DFT results

Formula; System; Theory; ²⁵Mg quadrupolar coupling constant C_Q [MHz]; EFG asymmetry (V_xx − V_yy)/V_zz; Atomic spin population (Voronoi partitioning) [electrons]; Local s-channel spin population (PAW-sphere projection) [electrons]; l = 1 component of the spin population in the atom's PAW sphere [electrons]
MgO; Fe substitutional on Mg, charge 0, spin 2, about C2h symmetry, nucleus: Mg with 6 O at 2.06 to 2.11 Å, 4.21 Å from the atom with the most spin, mean of 4 alike; HSE; -1.25; 0.20; 0.003; 0.001; 0.001